{"formula": "decomposition of HCl* to Cl* and H* on the (111) surface of NiSi2, Si-terminated and precovered with 10.4 Si per nm²", "case": "1.15 nm² cell", "xc": "rev-vdW-DF2", "Cl-H bond length in the transition state (breaking bond) [Å]": 1.68, "modulus of the imaginary harmonic frequency of the transition structure on a rigid slab [cm⁻¹]": 496, "net Bader charge of the adsorbate at the transition state [e]": -0.59, "E_ZPE(TS) − E_ZPE(IS) [eV]": -0.08}